DFT results

Cu3AsSe4 in P-43m / r²SCAN / DOS near EF (about ±0.4 eV) 0.434 states/eV per atom
intermetallic NbGa in I41/amd / PBEsol+DMFT / maximum PM-phase persistent d-shell moment 0.063 Bohr magnetons / maximum short-time (τ = 0) d-shell moment 1.736 Bohr magnetons / m*/m_band 1.112